With transition-state theory on rev-vdW-DF2//r2SCAN+rVV10 (no better than guessing on published processes), we obtain for the initial uptake of (2,4-dimethylpentadienyl)(ethylcyclopentadienyl)ruthenium after the inhibitor acetylacetone (enol) (100 Pa; a layer with a one-molecule gap in each cell wherever it stays) on bare TiN(100) vs. amorphous SiO$_2$ (4.1 OH nm⁻²) (precursor supplied at 10 Pa) (remark: this method missed its lab check on sticking probabilities; first steps on ideal surfaces, not a film's selectivity; one patch of a glass that a learned potential made; the limits are for a further step that takes 1 s or no time; the slab has a lower form; this approach missed its lab check on selectivity; uptake on SiO2 is rough; uptake on TiN(100) may be too low) a lower limit of log10(uptake rate on TiN(100) / uptake rate on SiO$_2$) at 150 °C of -64.0 and a log10 of the TiN(100)/SiO$_2$ uptake rate ratio, upper limit, at 150 °C of -54.6.